DFT results

According to HSE06 + one-dimensional multiphonon theory, a substitutional Ge impurity adjacent to an interstitial C atom (Ge_Si–C_i) in Si (net spin 1 μB at charge +1 and 0 μB at charge 0) (remark: other routes probably dominate; such values missed their lab check badly, and real capture can be far faster) has a direct multiphonon capture cross-section at 450 K (hole capture at charge 0) of 1.1e-15 cm², a direct multiphonon capture coefficient at 300 K (hole capture at charge 0) of 1.1e-08 cm³/s and an activation energy of the capture cross-section near 300 K (hole capture at charge 0) of 0.03 eV.